Computed values

rev-vdW-DF2 run on alpha-cristobalite SiO2 (101) surface carrying 4.9 × 10¹⁴ single silanols/cm², band of the Si-O stretch of O bonded to Si and Y (the lower in wavenumber of 2 such; one mode per cell) at the reacting site before the step Y-O-H* + HfCl4 → Y-O-HfCl3* + HCl (earlier: YCp3 binds at O-H and loses Cp as CpH, then H2O replaces the grafted group's Cp with OH, releasing CpH (twice)), 1.6 nm² cell (remark: one OH had gained or lost an atom beforehand, which the equation doesn't show) finished: d_avg of the bonds involved in the stretching mode = 1.599 Å